optB88-vdW//rev-vdW-DF2 run on the reaction Ru(acac)3* + O* → Ru(CH3C(O)CHC(CH2)O)(acac)2* + OH* on Ru(10-15), acac: acetylacetonate (remark: the same calculation in rev-vdW-DF2 missed its lab check) finished: transition-state energy relative to the separately adsorbed reactants = 1.44 eV